First-principles data

PBEsol predicts that AuInSe2 (R3m) has a cell length a of 4.301 angstrom and a length of lattice vector c of 20.48 angstrom. LDA gives ordered Sc₀.₅Al₀.₅N (#187) a cell length a of 3.489 angstrom and a length of lattice vector c of 4.297 angstrom. r²SCAN predicts that C substituting for N in a sheet of BN (1 in 16) has a cell length a of 2.513 angstrom, a thickness excluding van der Waals radii of 0.000 angstrom, an average distance from the impurity site to the 3 nearest atoms of 1.511 angstrom and a per-atom area change ΔA/A_0 of 1.009 %. PBEsol gives the P_B defect (site 1 of 2) in scandium tantalum boride ScTaB₄ (#47) (25% P) a cell length a of 3.188 angstrom, a length of lattice vector b of 3.476 angstrom, a length of lattice vector c of 5.688 angstrom, an average distance from the impurity site to the 3 nearest atoms of 1.983 angstrom and a change in cell volume per atom of 13.58 %.